formula  symmetry  theory  remark  density of states within about 0.2 eV of the Fermi level [states/eV per atom]
TiSSe  P63mc  PBE+D3(BJ)  doubtful  0.267